Simulation summary

cubic perovskite BaNbO3 [Pm-3m, no. 221], (100) slab | r2SCAN meta-GGA (remark: on the BaO side of (100), next to Ba and O) | ETS for H2 dissociation in r2SCAN: 0.23 eV | r2SCAN dissociative adsorption energy of H2 (adjacent fragments): 0.22 eV
Sr5Cd3 [I4/mcm, no. 140], (001) slab | r2SCAN meta-GGA (remark: on the Sr side of (001), next to Sr, at a higher saddle than the lowest, with the bond at 0.98 Å) | ETS for H2 dissociation in r2SCAN: 0.13 eV
beta-Cu2V2O7 [C2/c], (100) surface | r2SCAN meta-GGA (remark: on (100), next to Cu, O and V) | ETS for H2 dissociation in r2SCAN: 0.40 eV
IrO3 [R-3c], (11-20) surface | r2SCAN meta-GGA (remark: on (11−20), nearest to Ir and O) | ETS for H2 dissociation in r2SCAN: 0.34 eV